First-principles data

We ran HSE06 hybrid DFT on an In vacancy with added H near the interface of amorphous Al2O3 on bixbyite In2O3(001) (3.7 Å into the bixbyite In2O3 from interface 1) (remark: one site in one model; not checked against measurements) and found that its energy released on binding a free H atom with the Fermi level at the bottom of the conduction band of bixbyite In2O3 is 4.80 eV.

When the P_Si–H complex near the Si(001)/SiO2 interface (3.7 Å into the Si from interface 1) is calculated with r2SCAN meta-GGA (remark: one site in one model; its depth differs with its charge; not checked against measurements), the energy released on binding a free H atom, with the defect in charge state +1 both before and after is 1.16 eV and the binding energy relative to an isolated H atom with the Fermi level at the Si valence band maximum (positive = bound) is 1.16 eV.

When C_Si + H near the 4H-SiC/SiO2 interface (polar faces) (5.8 Å into the 4H-SiC from interface 1, the Si face, (0001), of 4H-SiC against SiO2) is calculated with r2SCAN meta-GGA (remark: one site in one model; not checked against measurements), the H binding energy Eb (free-atom reference, positive if bound, EF at the 4H-SiC CBM) is 2.25 eV.

When near-interface N_O with added H in a-SiO2/a-InGaZnO4 (model 2) (1.5 Å into the amorphous InGaZnO4 from interface 1) is calculated with HISS (remark: one site in one model; an unsure charge correction; the passivant doesn't stay bonded at the defect; includes a wider rearrangement of the stack; its depth differs with its charge; not checked against measurements), the energy released on binding a free H atom, with the defect in charge state +3 both before and after is 5.16 eV.

We ran r2SCAN meta-GGA on V_O with added H near the a-Al2O3/a-InGaZnO4 interface (5.1 Å into the amorphous Al2O3 from interface 2) (remark: one site in one model; includes a wider rearrangement of the stack; a lower structure may be missing; the passivant doesn't stay bonded at the defect; its depth differs with its charge; not checked against measurements) and found that its hydrogen binding energy (positive when bound, relative to the free atom) for EF at the top of the valence band of amorphous InGaZnO4 is 4.33 eV, its H binding energy with EF at midgap of a-InGaZnO4 (free-atom reference, positive = bound) is 3.58 eV and its E_bind of H (isolated-atom reference, positive = stable against loss of the atom), EF at the amorphous InGaZnO4 CBM is 2.82 eV.

When an O vacancy with added H near the interface of amorphous Al2O3 on amorphous InGa3Zn2O8 (1.2 Å into the amorphous Al2O3 from interface 1) is calculated with HSE06 hybrid DFT (remark: one site in one model; not checked against measurements), the energy released on binding a free H atom, with the defect in charge state 0 both before and after is 1.35 eV.

We ran r2SCAN meta-GGA on an O vacancy with added H near the interface of amorphous HfO2 on amorphous InGaZn4O7 (5.4 Å into the amorphous HfO2 from interface 1) (remark: one site in one model; the defect moves or rebonds away from this site; a lower structure may be missing; the passivant doesn't stay bonded at the defect; not checked against measurements) and found that its hydrogen binding energy (positive when bound, relative to the free atom) for EF at the top of the valence band of amorphous InGaZn4O7 is 4.80 eV, its H binding energy with EF at midgap of a-InGaZn4O7 (free-atom reference, positive = bound) is 4.14 eV and its E_bind of H (isolated-atom reference, positive = stable against loss of the atom), EF at the amorphous InGaZn4O7 CBM is 3.48 eV.

We ran r2SCAN meta-GGA on substitutional Hf on an In site with added H near the amorphous Al2O3/amorphous In3GaZn2O8 interface (2.4 Å into the amorphous In3GaZn2O8 from interface 1) (remark: one site in one model; not checked against measurements) and found that its hydrogen binding energy (positive when bound, relative to the free atom) for EF at the top of the valence band of amorphous In3GaZn2O8 is 4.42 eV, its H binding energy with EF at midgap of a-In3GaZn2O8 (free-atom reference, positive = bound) is 3.83 eV and its E_bind of H (isolated-atom reference, positive = stable against loss of the atom), EF at the amorphous In3GaZn2O8 CBM is 3.24 eV.

We ran r2SCAN meta-GGA on V_O with added H near the a-HfO2/a-InGa3Zn2O8 interface (1.0 Å into the amorphous HfO2 from interface 1) (remark: one site in one model; includes a wider rearrangement of the stack; a lower structure may be missing; the passivant doesn't stay bonded at the defect; not checked against measurements) and found that its hydrogen binding energy (positive when bound, relative to the free atom) for EF at the top of the valence band of amorphous InGa3Zn2O8 is 4.57 eV, its H binding energy with EF at midgap of a-InGa3Zn2O8 (free-atom reference, positive = bound) is 3.72 eV and its E_bind of H (isolated-atom reference, positive = stable against loss of the atom), EF at the amorphous InGa3Zn2O8 CBM is 2.86 eV.